Simulation summary

When a (001)-oriented surface of tungsten silicide (WSi₂) (I4/mmm, no. 139) (outer planes as cut: Si/Si/W/Si at depths of 0.0/1.3/2.6/3.9 Å, axes: 3.2 × 3.2 × 7.9 Å) is calculated with r2SCAN+rVV10//rev-vdW-DF2 (remark: not checked against measurements), the WF is 5.32 eV. In experiments on WSi2 (I4/mmm), the work function is 4.7 eV (300 K).